tetragonal TaInTl2Te4 (I-42m, No. 121) was studied in r2SCAN, where its electronic permittivity equals 9.96.
Within HSE06, monoclinic SmBiP2O8 (P21, No. 4) (remark: 4f levels left out) is found to have a computed band gap of 6.04 eV.
orthorhombic GaSnO4B (Pmc21, No. 26) (gap: G0W0) was studied in G0W0@r²SCAN, where its computed least direct gap by G0W0, before the exciton equals 4.75 eV.
Zn2Ti3O8 (R-3m) was studied in r2SCAN, where its volume equals 11.1 Å³/atom.
Within r²SCAN+rVV10, Tl6O2Se (P31m) is found to have an electron effective mass of 0.36 m_e.
tetragonal cadmium diarsenide (CdAs2) (I4122, No. 98) was studied in HSE06, where its computed least direct gap equals 1.49 eV.
orthorhombic ScHoB4 (Pmmm, No. 47) was studied in r2SCAN (remark: 4f moments left out), where its magnetic moment equals 0.00 μB/atom.
Within HSE06, monoclinic Ga2CuSi2As5 (C2, No. 5) is found to have a magnetic moment of 0.00 μB/atom.